Relaxed structures from a DFT study of these cases:
- bis(ethylcyclopentadienyl)ruthenium adsorbed on a full inhibitor layer of chlorotrimethylsilane (bound by SiMe3Cl → SiC3H8Cl* + ½ H2; 2.5 per nm²) on bare Ru(0001)
- the reaction Ru(EtCp)2 → C14H17Ru* + H* (by C-H scission; Ru(EtCp)2 = bis(ethylcyclopentadienyl)ruthenium) at a full inhibitor layer of chlorotrimethylsilane (bound by SiMe3Cl → SiC3H8Cl* + ½ H2; 2.5 per nm²) on bare Ru(0001)
- bis(ethylcyclopentadienyl)ruthenium adsorbed on a full inhibitor layer of chlorotrimethylsilane (bound by SiMe3Cl → SiC3H8Cl* + ½ H2; 2.5 per nm²), less one molecule per cell, on bare Ru(0001)
- the reaction Ru(EtCp)2 → C14H17Ru* + H* (by C-H scission; Ru(EtCp)2 = bis(ethylcyclopentadienyl)ruthenium) at a full inhibitor layer of chlorotrimethylsilane (bound by SiMe3Cl → SiC3H8Cl* + ½ H2; 2.5 per nm²), less one molecule per cell, on bare Ru(0001)

They can include metastable forms and reference structures, such as a clean host or a free molecule. Learned potentials proposed many of the starting structures, and made any amorphous part.

A slab (C26Cl4H50Ru101Si4), relaxed in r2SCAN+rVV10 with the first 50 atoms held:
185
Lattice="13.485 0 0 -6.7425 11.6784 0 0 0 30" pbc="T T F"
Ru 0 1.557 6
Ru 2.697 1.557 6
Ru 5.394 1.557 6
Ru 8.091 1.557 6
Ru 10.788 1.557 6
Ru -1.349 3.893 6
Ru 1.348 3.893 6
Ru 4.045 3.893 6
Ru 6.742 3.893 6
Ru 9.439 3.893 6
Ru -2.697 6.229 6
Ru 0 6.229 6
Ru 2.697 6.229 6
Ru 5.394 6.229 6
Ru 8.091 6.229 6
Ru -4.046 8.564 6
Ru -1.349 8.564 6
Ru 1.348 8.564 6
Ru 4.045 8.564 6
Ru 6.742 8.564 6
Ru -5.394 10.9 6
Ru -2.697 10.9 6
Ru 0 10.9 6
Ru 2.697 10.9 6
Ru 5.394 10.9 6
Ru 1.348 0.779 8.126
Ru 4.045 0.779 8.126
Ru 6.742 0.779 8.126
Ru 9.439 0.779 8.126
Ru 12.136 0.779 8.126
Ru 0 3.114 8.126
Ru 2.697 3.114 8.126
Ru 5.394 3.114 8.126
Ru 8.091 3.114 8.126
Ru 10.788 3.114 8.126
Ru -1.349 5.45 8.126
Ru 1.348 5.45 8.126
Ru 4.045 5.45 8.126
Ru 6.742 5.45 8.126
Ru 9.439 5.45 8.126
Ru -2.697 7.786 8.126
Ru 0 7.786 8.126
Ru 2.697 7.786 8.126
Ru 5.394 7.786 8.126
Ru 8.091 7.786 8.126
Ru -4.046 10.121 8.126
Ru -1.349 10.121 8.126
Ru 1.348 10.121 8.126
Ru 4.045 10.121 8.126
Ru 6.742 10.121 8.126
Ru 2.704 1.548 10.246
Ru -0.007 1.573 10.207
Ru 5.387 1.555 10.246
Ru -1.342 3.892 10.24
Ru 1.343 3.884 10.231
Ru 4.057 3.888 10.242
Ru 9.439 3.894 10.25
Ru 0.01 6.226 10.239
Ru 2.701 6.236 10.244
Ru 8.096 6.227 10.243
Ru 6.738 8.561 10.23
Ru -5.42 10.903 10.248
Ru 5.376 10.924 10.239
Ru 8.091 1.559 10.257
Ru 10.805 1.555 10.262
Ru 6.744 3.9 10.255
Ru -2.712 6.233 10.26
Ru 5.413 6.234 10.251
Ru 1.352 8.55 10.252
Ru -4.048 8.557 10.255
Ru -1.34 8.567 10.268
Ru 4.047 8.565 10.268
Ru -2.691 10.911 10.258
Ru 0.013 10.887 10.258
Ru 2.697 10.903 10.253
Ru 4.077 0.726 12.344
Ru 1.356 0.792 12.317
Ru 6.791 0.77 12.267
Ru 9.419 0.793 12.3
Ru -0.01 3.134 12.345
Ru 2.729 3.125 12.287
Ru 5.429 3.091 12.333
Ru 8.126 3.084 12.279
Ru 10.778 3.101 12.281
Ru -1.33 5.438 12.296
Ru 4.052 5.443 12.312
Ru 9.433 5.402 12.328
Ru 6.716 5.467 12.288
Ru 5.368 7.746 12.289
Ru -2.675 7.78 12.296
Ru -0.006 7.79 12.322
Ru 2.706 7.789 12.293
Ru -4.08 10.129 12.284
Ru 1.352 10.119 12.29
Ru 4.031 10.104 12.336
Ru 6.781 10.066 12.299
Ru -1.341 10.156 12.327
Ru 1.392 5.404 12.409
Ru 12.13 0.765 12.52
Ru 8.085 7.789 12.505
C 0.017 1.688 13.767
C 7.77 9.3 13.923
C 2.69 4.667 13.995
H 0.964 0.987 14.065
C -2.182 11.372 14.208
H 2.719 3.59 14.324
H 3.651 5.176 14.31
Cl -1.431 7.128 14.283
H -4.787 9.767 14.344
H -1.331 10.62 14.291
H -3.073 10.86 14.602
Si 11.535 0.241 14.729
Si 1.226 5.622 14.73
Si 8.259 6.973 14.692
H -0.127 2.125 14.762
Cl 9.295 4.942 14.768
H 7.074 9.246 14.77
Cl 3.779 9.943 14.836
Cl 5.596 2.861 14.873
H 9.297 1.365 14.993
H 6.227 5.55 15.04
H 2.771 7.498 15.039
H -0.803 4.319 15.377
H 5.904 7.234 15.423
H 1.125 8 15.418
Si 4.958 0.911 15.548
C 10.247 1.349 15.539
H 10.624 2.378 15.54
C 6.652 6.439 15.513
C 1.844 7.188 15.536
H -3.39 8.386 15.712
H 6.945 11.104 15.799
H 7.27 0.182 15.95
H 2.633 1.666 15.854
C 0.108 4.644 15.882
C -4.23 7.794 16.072
C 6.029 11.597 16.126
H 0.634 3.761 16.257
C 3.416 1.289 16.518
C 6.401 0.376 16.587
H -0.436 0.866 16.598
H 10.05 1.052 16.573
H 6.813 6.221 16.573
H 2.064 7.071 16.6
H 8.579 8.449 16.631
H -0.176 5.256 16.741
H -3.85 7.038 16.762
H 4.025 6.175 16.867
H 5.548 10.978 16.89
H 3.042 0.378 16.994
H 1.768 9.474 17.057
H -0.579 11.125 17.112
H 6.686 1.125 17.329
H 3.603 2.031 17.295
H 5.461 8.386 17.384
H 2.692 4.225 17.575
H 4.998 5.118 17.851
C 4.138 5.8 17.887
H 0.45 7.228 17.993
C 1.837 9.636 18.122
C 2.903 5.012 18.301
H 3.177 11.426 18.257
H 2.028 5.66 18.366
C 5.21 8.116 18.399
H -0.786 8.225 18.709
C 4.493 6.94 18.79
C 2.58 10.678 18.755
C 0.191 7.764 18.908
C 1.19 8.856 19.134
H 3.036 4.539 19.276
Ru 3.388 8.771 19.402
C 5.544 8.86 19.572
H 6.088 9.793 19.601
H -0.612 5.967 19.815
C 0.055 6.792 20.073
C 4.364 6.982 20.215
C 2.408 10.544 20.166
H 1.028 6.378 20.346
C 1.557 9.421 20.399
C 5.018 8.157 20.698
H 3.875 6.24 20.827
H 2.849 11.175 20.923
H -0.358 7.285 20.954
H 1.239 9.063 21.366
H 5.096 8.461 21.731

A slab (C23Cl3H42Ru101Si3), relaxed in r2SCAN+rVV10 with the first 50 atoms held:
172
Lattice="13.485 0 0 -6.7425 11.6784 0 0 0 27.5" pbc="T T F"
Ru 0 1.557 6
Ru 2.697 1.557 6
Ru 5.394 1.557 6
Ru 8.091 1.557 6
Ru 10.788 1.557 6
Ru -1.349 3.893 6
Ru 1.348 3.893 6
Ru 4.045 3.893 6
Ru 6.742 3.893 6
Ru 9.439 3.893 6
Ru -2.697 6.229 6
Ru 0 6.229 6
Ru 2.697 6.229 6
Ru 5.394 6.229 6
Ru 8.091 6.229 6
Ru -4.046 8.564 6
Ru -1.349 8.564 6
Ru 1.348 8.564 6
Ru 4.045 8.564 6
Ru 6.742 8.564 6
Ru -5.394 10.9 6
Ru -2.697 10.9 6
Ru 0 10.9 6
Ru 2.697 10.9 6
Ru 5.394 10.9 6
Ru 1.348 0.779 8.126
Ru 4.045 0.779 8.126
Ru 6.742 0.779 8.126
Ru 9.439 0.779 8.126
Ru 12.136 0.779 8.126
Ru 0 3.114 8.126
Ru 2.697 3.114 8.126
Ru 5.394 3.114 8.126
Ru 8.091 3.114 8.126
Ru 10.788 3.114 8.126
Ru -1.349 5.45 8.126
Ru 1.348 5.45 8.126
Ru 4.045 5.45 8.126
Ru 6.742 5.45 8.126
Ru 9.439 5.45 8.126
Ru -2.697 7.786 8.126
Ru 0 7.786 8.126
Ru 2.697 7.786 8.126
Ru 5.394 7.786 8.126
Ru 8.091 7.786 8.126
Ru -4.046 10.121 8.126
Ru -1.349 10.121 8.126
Ru 1.348 10.121 8.126
Ru 4.045 10.121 8.126
Ru 6.742 10.121 8.126
Ru 2.705 1.546 10.248
Ru 8.08 1.546 10.235
Ru -0.007 1.575 10.203
Ru 5.387 1.556 10.248
Ru -1.348 3.893 10.231
Ru 1.343 3.881 10.227
Ru 4.053 3.898 10.241
Ru 9.435 3.894 10.237
Ru -0.014 6.234 10.247
Ru 2.708 6.239 10.247
Ru 8.098 6.238 10.247
Ru 1.357 8.54 10.23
Ru 6.734 8.57 10.223
Ru -0.005 10.907 10.228
Ru 2.718 10.909 10.239
Ru 10.803 1.549 10.27
Ru 6.738 3.895 10.27
Ru -2.701 6.231 10.29
Ru 5.409 6.233 10.269
Ru -4.051 8.551 10.273
Ru -1.349 8.557 10.256
Ru 4.05 8.562 10.265
Ru -5.403 10.897 10.263
Ru -2.692 10.899 10.256
Ru 5.401 10.916 10.275
Ru 1.353 10.101 12.237
Ru 1.385 0.776 12.326
Ru 4.045 0.755 12.29
Ru 6.753 0.801 12.32
Ru 9.432 0.797 12.29
Ru -0.025 3.136 12.343
Ru 2.712 3.143 12.283
Ru 5.38 3.102 12.331
Ru 8.124 3.07 12.282
Ru 10.781 3.156 12.282
Ru -1.318 5.407 12.32
Ru 4.023 5.452 12.319
Ru 6.776 5.48 12.323
Ru 9.473 5.453 12.323
Ru 0.011 7.776 12.319
Ru 2.729 7.78 12.289
Ru 5.41 7.78 12.296
Ru 4.048 10.098 12.345
Ru 6.773 10.06 12.299
Ru -4.06 10.151 12.288
Ru -1.313 10.153 12.291
Ru 1.358 5.429 12.374
Ru -2.745 7.753 12.422
Ru 8.076 7.807 12.373
Ru 12.133 0.773 12.503
C 0.041 1.673 13.755
H -2.273 8.778 13.913
H 1.04 1.017 14.046
C 2.57 4.676 14.001
C 7.704 1.396 14.143
Cl 0.154 9.441 14.219
H 8.075 2.46 14.262
H 2.567 3.612 14.352
H 6.731 4.833 14.368
H 3.498 5.194 14.369
H 8.562 0.758 14.452
Ru 9.011 6.886 14.589
Si 11.789 0.081 14.702
Si 1.055 5.643 14.685
H -0.105 2.071 14.766
H 9.288 3.966 14.822
C -2.818 8.233 14.768
H -4.478 9.768 14.834
Cl 5.133 2.959 14.941
Cl 3.622 10.05 14.853
C 7.488 5.316 14.991
H 5.45 7.236 15.034
H 6.816 10.05 15.143
H -1.963 11.346 15.137
H -1.015 4.321 15.283
C 8.8 4.805 15.292
H 2.587 7.507 15.318
C -3.844 9.073 15.374
H 10.109 1.768 15.545
Si 6.487 1.426 15.552
H -1.154 7.114 15.745
C 6.415 10.914 15.683
C -0.096 4.624 15.789
C 7.251 6.442 15.839
C 1.752 6.985 15.792
C 10.996 1.272 15.938
C -1.971 7.808 15.857
H -6.24 11.592 15.891
C 5.365 0.023 15.988
C 5.983 7.204 15.994
H 0.431 3.72 16.113
H 1.015 7.731 16.087
H 11.715 2.053 16.204
H 6.214 8.238 16.258
C 9.32 5.534 16.398
H -0.837 10.851 16.406
H 6.011 10.563 16.638
H -0.354 5.191 16.687
H 2.122 6.494 16.699
C 8.389 6.541 16.713
H 4.675 0.395 16.753
H 4.763 5.582 16.78
C -3.552 9.184 16.755
H 10.724 0.741 16.855
H 10.284 5.38 16.857
H 7.773 3.033 16.957
C -2.414 8.393 17.032
C 7.268 2.078 17.115
C 5.099 6.58 17.076
H 4.221 7.201 17.254
H -4.377 11.048 17.319
H 8.012 1.361 17.475
H 8.51 7.294 17.476
C -4.306 10.032 17.725
H -5.348 9.688 17.776
H 6.519 2.209 17.9
H 5.647 6.483 18.016
H -1.991 8.225 18.014
C -3.706 10.078 19.123
H -2.679 10.448 19.097
H -3.688 9.087 19.582
H -4.286 10.734 19.773

A slab (C9Cl3H24Ru100Si3), relaxed in r2SCAN+rVV10 with the first 50 atoms held:
139
Lattice="13.485 0 0 -6.7425 11.6784 0 0 0 25" pbc="T T F"
Ru 0 1.557 6
Ru 2.697 1.557 6
Ru 5.394 1.557 6
Ru 8.091 1.557 6
Ru 10.788 1.557 6
Ru -1.349 3.893 6
Ru 1.348 3.893 6
Ru 4.045 3.893 6
Ru 6.742 3.893 6
Ru 9.439 3.893 6
Ru -2.697 6.229 6
Ru 0 6.229 6
Ru 2.697 6.229 6
Ru 5.394 6.229 6
Ru 8.091 6.229 6
Ru -4.046 8.564 6
Ru -1.349 8.564 6
Ru 1.348 8.564 6
Ru 4.045 8.564 6
Ru 6.742 8.564 6
Ru -5.394 10.9 6
Ru -2.697 10.9 6
Ru 0 10.9 6
Ru 2.697 10.9 6
Ru 5.394 10.9 6
Ru 1.348 0.779 8.126
Ru 4.045 0.779 8.126
Ru 6.742 0.779 8.126
Ru 9.439 0.779 8.126
Ru 12.136 0.779 8.126
Ru 0 3.114 8.126
Ru 2.697 3.114 8.126
Ru 5.394 3.114 8.126
Ru 8.091 3.114 8.126
Ru 10.788 3.114 8.126
Ru -1.349 5.45 8.126
Ru 1.348 5.45 8.126
Ru 4.045 5.45 8.126
Ru 6.742 5.45 8.126
Ru 9.439 5.45 8.126
Ru -2.697 7.786 8.126
Ru 0 7.786 8.126
Ru 2.697 7.786 8.126
Ru 5.394 7.786 8.126
Ru 8.091 7.786 8.126
Ru -4.046 10.121 8.126
Ru -1.349 10.121 8.126
Ru 1.348 10.121 8.126
Ru 4.045 10.121 8.126
Ru 6.742 10.121 8.126
Ru -0.006 1.575 10.202
Ru 8.082 1.551 10.23
Ru -1.349 3.891 10.235
Ru 1.343 3.88 10.224
Ru 4.048 3.896 10.242
Ru 9.435 3.903 10.244
Ru -0.008 6.23 10.239
Ru 2.703 6.245 10.248
Ru 1.351 8.548 10.239
Ru -0.009 10.909 10.243
Ru 2.709 1.545 10.252
Ru 10.801 1.546 10.269
Ru 5.389 1.554 10.257
Ru 6.743 3.899 10.26
Ru -2.699 6.231 10.262
Ru 5.405 6.233 10.256
Ru 8.093 6.228 10.254
Ru -4.044 8.566 10.253
Ru -1.352 8.56 10.255
Ru 4.051 8.568 10.265
Ru 6.74 8.563 10.257
Ru -5.402 10.894 10.264
Ru -2.7 10.905 10.251
Ru 2.706 10.905 10.255
Ru 5.402 10.912 10.276
Ru 1.388 0.776 12.321
Ru 4.046 0.753 12.297
Ru 6.763 0.821 12.333
Ru 9.423 0.794 12.298
Ru -0.02 3.132 12.343
Ru 2.714 3.146 12.291
Ru 5.394 3.123 12.332
Ru 8.12 3.106 12.307
Ru 10.786 3.156 12.288
Ru -1.35 5.425 12.306
Ru 9.459 5.45 12.303
Ru 4.026 5.455 12.312
Ru 6.766 5.485 12.296
Ru -2.739 7.769 12.3
Ru -0.023 7.77 12.333
Ru 2.73 7.784 12.295
Ru 5.412 7.762 12.302
Ru 8.098 7.783 12.312
Ru -4.047 10.115 12.297
Ru -1.352 10.124 12.309
Ru 1.33 10.1 12.271
Ru 4.037 10.104 12.346
Ru 6.775 10.064 12.315
Ru 1.363 5.431 12.358
Ru 12.139 0.769 12.504
C 0.052 1.668 13.762
H 1.052 1.017 14.046
C 2.554 4.675 14
C 7.84 1.538 14.074
H 8.234 2.616 14.203
Cl -0.045 9.366 14.24
H 8.702 0.91 14.408
H 2.534 3.631 14.396
H 3.492 5.188 14.351
Si 11.859 0.027 14.704
Si 1.131 5.804 14.661
H -0.083 2.075 14.773
Cl 3.577 10.092 14.818
Cl 5.424 3.296 14.906
H 6.847 9.906 15.012
H -1.879 11.639 15.082
H -0.722 4.212 15.223
H 2.863 7.513 15.207
Si 6.64 1.65 15.5
H 10.41 1.912 15.535
C 6.468 10.75 15.602
C -0.192 5.017 15.731
C 1.996 7.084 15.716
H -6.166 11.39 15.843
C 5.459 0.294 15.935
C 11.137 1.226 15.972
H -0.93 5.782 15.991
H 1.344 7.902 16.022
H -0.752 11.107 16.336
H 11.937 1.832 16.408
H 6.065 10.344 16.534
H 2.357 6.579 16.62
H 4.788 0.672 16.711
H 0.244 4.642 16.664
H 10.662 0.675 16.788
H 8.104 3.145 16.83
C 7.506 2.254 17.034
H 8.177 1.477 17.409
H 6.791 2.492 17.824

A slab (C23Cl3H42Ru101Si3), relaxed in r2SCAN+rVV10 with the first 50 atoms held:
172
Lattice="13.485 0 0 -6.7425 11.6784 0 0 0 27.5" pbc="T T F"
Ru 0 1.557 6
Ru 2.697 1.557 6
Ru 5.394 1.557 6
Ru 8.091 1.557 6
Ru 10.788 1.557 6
Ru -1.349 3.893 6
Ru 1.348 3.893 6
Ru 4.045 3.893 6
Ru 6.742 3.893 6
Ru 9.439 3.893 6
Ru -2.697 6.229 6
Ru 0 6.229 6
Ru 2.697 6.229 6
Ru 5.394 6.229 6
Ru 8.091 6.229 6
Ru -4.046 8.564 6
Ru -1.349 8.564 6
Ru 1.348 8.564 6
Ru 4.045 8.564 6
Ru 6.742 8.564 6
Ru -5.394 10.9 6
Ru -2.697 10.9 6
Ru 0 10.9 6
Ru 2.697 10.9 6
Ru 5.394 10.9 6
Ru 1.348 0.779 8.126
Ru 4.045 0.779 8.126
Ru 6.742 0.779 8.126
Ru 9.439 0.779 8.126
Ru 12.136 0.779 8.126
Ru 0 3.114 8.126
Ru 2.697 3.114 8.126
Ru 5.394 3.114 8.126
Ru 8.091 3.114 8.126
Ru 10.788 3.114 8.126
Ru -1.349 5.45 8.126
Ru 1.348 5.45 8.126
Ru 4.045 5.45 8.126
Ru 6.742 5.45 8.126
Ru 9.439 5.45 8.126
Ru -2.697 7.786 8.126
Ru 0 7.786 8.126
Ru 2.697 7.786 8.126
Ru 5.394 7.786 8.126
Ru 8.091 7.786 8.126
Ru -4.046 10.121 8.126
Ru -1.349 10.121 8.126
Ru 1.348 10.121 8.126
Ru 4.045 10.121 8.126
Ru 6.742 10.121 8.126
Ru 2.706 1.541 10.248
Ru -0.006 1.574 10.203
Ru 5.386 1.551 10.249
Ru -1.344 3.896 10.226
Ru 1.343 3.879 10.225
Ru 4.058 3.891 10.243
Ru 6.731 3.896 10.25
Ru 9.441 3.894 10.23
Ru -0.018 6.23 10.248
Ru 2.704 6.237 10.244
Ru 5.395 6.234 10.245
Ru 8.076 6.226 10.247
Ru 1.358 8.537 10.23
Ru -1.345 8.561 10.247
Ru 6.741 8.561 10.24
Ru -0.002 10.912 10.232
Ru 2.72 10.912 10.24
Ru 8.083 1.546 10.256
Ru 10.804 1.543 10.27
Ru -2.694 6.24 10.289
Ru -4.045 8.551 10.279
Ru 4.046 8.564 10.263
Ru -5.402 10.901 10.259
Ru -2.689 10.896 10.257
Ru 5.404 10.911 10.271
Ru 8.132 3.099 12.249
Ru 1.355 10.095 12.234
Ru 1.384 0.77 12.333
Ru 4.042 0.756 12.293
Ru 6.781 0.789 12.334
Ru 9.425 0.81 12.3
Ru -0.025 3.124 12.339
Ru 2.721 3.129 12.283
Ru 5.402 3.086 12.337
Ru 10.793 3.133 12.27
Ru -1.315 5.415 12.325
Ru 3.989 5.427 12.333
Ru 9.477 5.459 12.295
Ru 0.012 7.768 12.315
Ru 2.71 7.781 12.285
Ru 5.408 7.823 12.306
Ru -1.308 10.148 12.287
Ru 4.05 10.09 12.34
Ru 6.777 10.06 12.296
Ru -4.066 10.156 12.284
Ru 1.359 5.415 12.377
Ru 6.802 5.433 12.411
Ru -2.752 7.765 12.436
Ru 8.115 7.788 12.355
Ru 12.136 0.76 12.495
H 5.377 6.172 13.252
C 0.021 1.67 13.765
H -2.236 8.837 13.915
C 2.533 4.636 14.012
H 1.011 1.021 14.062
Cl 0.14 9.413 14.232
C 7.637 0.993 14.311
H 2.553 3.562 14.341
H 9.082 3.826 14.296
H 3.437 5.157 14.409
C 7.5 5.456 14.352
H 8.307 1.856 14.49
H 8.195 0.105 14.642
Si 11.779 0.107 14.704
Si 0.978 5.549 14.69
Ru 9.266 6.805 14.681
H 5.737 7.722 14.679
H -0.144 2.077 14.77
C 8.625 4.669 14.814
C -2.781 8.3 14.756
Cl 3.657 10.022 14.848
Cl 5.342 3.09 14.905
H -2.331 11.527 14.91
H -4.449 9.757 15.048
H 6.876 10.168 15.183
H 10.524 2.188 15.332
H -1.027 4.132 15.314
H 2.323 7.566 15.319
C 7.253 6.403 15.433
H -1.334 6.79 15.489
C -3.856 8.949 15.459
Si 6.317 1.305 15.563
C 6.146 7.375 15.639
C -2.181 7.418 15.708
C 6.399 10.982 15.735
C 4.941 0.09 15.838
C -0.121 4.488 15.808
C 1.582 6.929 15.806
C 10.936 1.336 15.877
H 0.433 0.022 16.009
H 4.591 5.906 16.02
C 9.046 5.099 16.107
H 6.546 8.265 16.129
H 0.451 3.62 16.151
H 0.767 7.566 16.151
H -1.431 10.83 16.259
H 10.128 0.861 16.437
H 4.224 0.526 16.54
C 8.184 6.141 16.498
C 5.04 6.776 16.503
H 11.668 1.713 16.597
H 9.877 4.698 16.67
H -0.404 5.063 16.694
H 2.044 6.465 16.684
H 4.259 7.514 16.684
H 5.969 10.571 16.653
C -3.64 8.735 16.881
C -2.633 7.81 17.022
H 7.768 2.618 17.082
C 7.043 1.812 17.207
H 8.238 6.696 17.422
H 5.437 6.447 17.467
H 7.557 0.96 17.662
H 7.978 9.165 17.784
H -4.384 10.487 17.802
H 6.269 2.148 17.902
H -2.282 7.379 17.95
C -4.445 9.4 17.943
C -4.039 9.036 19.363
H -4.151 7.965 19.546
H -2.994 9.294 19.548
H -4.652 9.565 20.093

A slab (C23Cl3H42Ru101Si3), relaxed in r2SCAN+rVV10 with the first 50 atoms held:
172
Lattice="13.485 0 0 -6.7425 11.6784 0 0 0 27.5" pbc="T T F"
Ru 0 1.557 6
Ru 2.697 1.557 6
Ru 5.394 1.557 6
Ru 8.091 1.557 6
Ru 10.788 1.557 6
Ru -1.349 3.893 6
Ru 1.348 3.893 6
Ru 4.045 3.893 6
Ru 6.742 3.893 6
Ru 9.439 3.893 6
Ru -2.697 6.229 6
Ru 0 6.229 6
Ru 2.697 6.229 6
Ru 5.394 6.229 6
Ru 8.091 6.229 6
Ru -4.046 8.564 6
Ru -1.349 8.564 6
Ru 1.348 8.564 6
Ru 4.045 8.564 6
Ru 6.742 8.564 6
Ru -5.394 10.9 6
Ru -2.697 10.9 6
Ru 0 10.9 6
Ru 2.697 10.9 6
Ru 5.394 10.9 6
Ru 1.348 0.779 8.126
Ru 4.045 0.779 8.126
Ru 6.742 0.779 8.126
Ru 9.439 0.779 8.126
Ru 12.136 0.779 8.126
Ru 0 3.114 8.126
Ru 2.697 3.114 8.126
Ru 5.394 3.114 8.126
Ru 8.091 3.114 8.126
Ru 10.788 3.114 8.126
Ru -1.349 5.45 8.126
Ru 1.348 5.45 8.126
Ru 4.045 5.45 8.126
Ru 6.742 5.45 8.126
Ru 9.439 5.45 8.126
Ru -2.697 7.786 8.126
Ru 0 7.786 8.126
Ru 2.697 7.786 8.126
Ru 5.394 7.786 8.126
Ru 8.091 7.786 8.126
Ru -4.046 10.121 8.126
Ru -1.349 10.121 8.126
Ru 1.348 10.121 8.126
Ru 4.045 10.121 8.126
Ru 6.742 10.121 8.126
Ru 2.705 1.542 10.248
Ru -0.006 1.574 10.203
Ru 5.387 1.553 10.249
Ru -1.344 3.896 10.226
Ru 1.343 3.879 10.225
Ru 4.058 3.892 10.243
Ru 9.44 3.895 10.233
Ru -0.019 6.232 10.249
Ru 2.704 6.238 10.244
Ru 5.396 6.234 10.246
Ru 8.077 6.225 10.248
Ru 1.358 8.537 10.229
Ru -1.344 8.562 10.246
Ru 6.74 8.561 10.241
Ru -0.002 10.91 10.229
Ru 2.72 10.911 10.239
Ru 8.083 1.544 10.255
Ru 10.804 1.544 10.27
Ru 6.731 3.896 10.251
Ru -2.695 6.239 10.288
Ru -4.045 8.551 10.279
Ru 4.048 8.564 10.264
Ru -5.401 10.899 10.259
Ru -2.69 10.895 10.256
Ru 5.404 10.913 10.273
Ru 1.354 10.097 12.234
Ru 1.386 0.768 12.33
Ru 4.042 0.756 12.292
Ru 6.774 0.789 12.329
Ru 9.433 0.806 12.296
Ru -0.023 3.126 12.341
Ru 2.72 3.131 12.283
Ru 5.398 3.088 12.336
Ru 8.134 3.091 12.251
Ru 10.795 3.131 12.271
Ru -1.315 5.415 12.325
Ru 3.99 5.428 12.333
Ru 9.476 5.459 12.296
Ru 0.014 7.768 12.317
Ru 2.711 7.783 12.286
Ru 5.409 7.821 12.307
Ru -1.305 10.149 12.287
Ru 4.051 10.09 12.341
Ru 6.778 10.059 12.297
Ru -4.066 10.156 12.283
Ru 1.36 5.418 12.374
Ru 6.804 5.431 12.416
Ru -2.75 7.766 12.436
Ru 8.114 7.788 12.355
Ru 12.135 0.765 12.51
H 5.38 6.169 13.257
C 0.039 1.67 13.76
H -2.238 8.855 13.9
C 2.53 4.642 14.011
H 1.038 1.016 14.051
Cl 0.143 9.438 14.236
C 7.589 1.05 14.302
H 2.545 3.572 14.346
H 9.121 3.837 14.298
H 3.434 5.164 14.408
C 7.517 5.452 14.354
H 8.182 1.971 14.466
H 8.225 0.214 14.632
Si 11.779 0.083 14.713
Si 0.98 5.569 14.683
Ru 9.28 6.814 14.683
H 5.755 7.727 14.683
C -2.78 8.314 14.743
H -0.11 2.063 14.772
C 8.652 4.675 14.813
Cl 5.307 3.099 14.915
Cl 3.652 10.015 14.853
H -2.37 11.53 14.891
H -4.455 9.762 15.035
H 6.902 10.164 15.153
H -1.036 4.17 15.288
H 2.337 7.576 15.316
C 7.267 6.399 15.434
C -3.856 8.959 15.448
H 9.981 1.635 15.538
H -1.32 6.82 15.479
Si 6.269 1.307 15.568
C 6.158 7.37 15.642
C -2.171 7.441 15.698
C 6.42 10.965 15.719
C 4.894 0.089 15.824
C -0.133 4.515 15.794
C 1.591 6.944 15.801
C 10.927 1.255 15.923
H 0.448 0.011 15.994
H 4.591 5.907 15.995
H 11.576 2.114 16.118
H 0.429 3.641 16.139
C 9.073 5.111 16.105
H 0.78 7.587 16.144
H 6.557 8.255 16.141
H -1.479 10.828 16.244
H 4.172 0.52 16.524
C 8.2 6.145 16.498
C 5.047 6.765 16.493
H 6.005 10.537 16.636
H 9.909 4.718 16.666
H -0.42 5.089 16.679
H 2.049 6.477 16.68
H 4.271 7.506 16.686
H 10.738 0.748 16.873
C -3.631 8.757 16.872
C -2.617 7.84 17.013
H 7.691 2.626 17.108
C 6.999 1.788 17.217
H 8.253 6.704 17.42
H 5.44 6.417 17.452
H 7.555 0.942 17.633
H 7.996 9.164 17.805
H -4.4 10.513 17.762
H 6.225 2.07 17.934
H -2.253 7.422 17.942
C -4.43 9.429 17.933
C -3.983 9.113 19.353
H -2.94 9.399 19.505
H -4.068 8.046 19.567
H -4.591 9.65 20.082
